Calculated properties

According to r2SCAN, LuNiC2 (Amm2, no. 38) (remark: doubtful: it includes the strain energy of another functional's geometry) has a formation energy of -0.47 eV per atom.
At the SevenNet-0 (machine-learned potential) level, GeSn2N4 (Pm, no. 6) shows a formation energy of 0.17 eV per atom.
According to SevenNet-0 (machine-learned potential), kesterite Ag2ZnSnS4 has a formation energy of -0.39 eV per atom.
At the vdW-DF2 level, HgZnTe2 (P63mc, no. 186) shows a formation energy of -0.25 eV per atom.
At the LDA level, Pb2ZrSnO6 (P4mm, no. 99) shows a formation energy of -2.15 eV per atom.
At the r2SCAN level, CuNiSn (I4/mmm) (remark: doubtful: it includes the strain energy of another functional's geometry) shows a formation energy of -0.07 eV per atom.
According to PBEsol, V2ZrSi2 (I4/mmm, no. 139) has a formation energy of -0.67 eV per atom.
According to MACE-MPA-0 (machine-learned potential), K4Cl3Br (Pmmm, no. 47) has a formation energy of -1.94 eV per atom.
At the PBEsol level, GaIn2N3 (P3m1, no. 156) (remark: doubtful: it includes the strain energy of another functional's geometry) shows a formation energy of -0.13 eV per atom.
At the PET-OMAD-S (machine-learned potential) level, TiNbSi4 (Amm2, no. 38) shows a formation energy of -0.61 eV per atom.
According to LDA, HfMoS3Te (P3m1) has a formation energy of -0.98 eV per atom.
As measured, YAlO3 (Pnma) has a formation enthalpy of -1813.4 kJ/mol (perovskite, 298 K). At the PBEsol level, YAlO3 (Pnma) shows a formation energy of -3.47 eV per atom.
According to PBE, Mg4ZnO5 (I4/mmm) has a formation energy of -2.40 eV per atom.
At the LDA level, Sr2HfTiO6 (Amm2) shows a formation energy of -3.67 eV per atom.
At the SevenNet-0 (machine-learned potential) level, 2H delafossite CuInO2 shows a formation energy of -1.18 eV per atom.
At the PET-OMat-S (machine-learned potential) level, HfTiS4 (Pc, no. 7) shows a formation energy of -1.25 eV per atom.
At the revPBE level, Ge2ScGaTe5 (P3m1) (remark: doubtful: it includes the strain energy of another functional's geometry) shows a formation energy of -0.39 eV per atom.
According to PET-OMat-S (machine-learned potential), Ge9Si (R3m, no. 160) has a formation energy of 0.01 eV per atom.
Experimentally, NaS (P-62m) has a formation enthalpy of -412.1 kJ/mol for Na2S2. At the WC level, α-NaS (P-62m, no. 189) shows a formation energy of -0.94 eV per atom.
At the PBEsol level, Pb2HfTiO6 (P4/mmm, no. 123) shows a formation energy of -2.48 eV per atom.
At the LDA level, Sc3AlGe (Pm-3m) shows a formation energy of -0.15 eV per atom.
At the PET-OMAD-S+D3(BJ) (machine-learned potential) level, NaAsSSe (R3m, no. 160) shows a formation energy of -0.61 eV per atom.
At the MACE-MPA-0 (machine-learned potential) level, Ta2W2CN3 (P3m1, no. 156) shows a formation energy of -0.52 eV per atom.
At the r2SCAN level, Sn5C4Ge (Imm2, no. 44) shows a formation energy of 0.70 eV per atom.
According to PBEsol, YGa2AlN4 (Pm, no. 6) has a formation energy of -0.98 eV per atom.
According to PBE+U, BaFe2V2O8 (P1) has a formation energy of -2.38 eV per atom.
According to PBEsol, ScGa3O6 (Cm, no. 8) has a formation energy of -2.31 eV per atom.
According to WC, CsRbSCl6 (P42/mmc) has a formation energy of -1.30 eV per atom.
According to LDA, Ge2ZrTiO6 (R3m, no. 160) (remark: doubtful: it includes the strain energy of another functional's geometry) has a formation energy of -2.63 eV per atom.
At the PBE level, Fe2Co3Au3 (P-4m2, no. 115) shows a formation energy of 0.13 eV per atom.
At the r2SCAN level, InAlNAs (P3m1) shows a formation energy of -0.28 eV per atom.
At the r2SCAN level, AlGa3P3As (Cm, no. 8) shows a formation energy of -0.56 eV per atom.